Calculations on C<sub>14</sub>H<sub>22</sub>N<sub>8</sub>O<sub>12</sub> (space group P-1, No. 2) with HSE06 hybrid DFT yield a theoretical band gap of 4.2 eV.